wurtzite GaP (space group P63mc, No. 186) was studied in RPA on RPBE's orbitals, for r²SCAN's lowest face, where its surface formation energy calculated within the random-phase approximation (RPA) equals 0.93 J m-2. Within RPA on RPBE's orbitals, for r²SCAN+rVV10's lowest face, CuRuSc2 (space group P4/mmm, No. 123) is found to have a surface formation energy calculated within the random-phase approximation (RPA) of 1.55 J m-2. HfO4Zn2 (space group C2/m, No. 12) was studied in RPA on RPBE's orbitals, for r²SCAN's lowest face, where its surface formation energy calculated within the random-phase approximation (RPA) equals 0.57 J m-2. Within RPA on RPBE's orbitals, for r²SCAN+rVV10's lowest face, Ti3AlB4 (space group P-6m2) is found to have a surface formation energy calculated within the random-phase approximation (RPA) of 2.32 J m-2.